Calculated properties

calcite-type InBO$_{3}$ / MS1 / heat of formation: -2.14 eV/atom
Mn3FeCo2Ni2 [C222] / GGA-PBEsol (remark: doubtful) / heat of formation: -0.03 eV/atom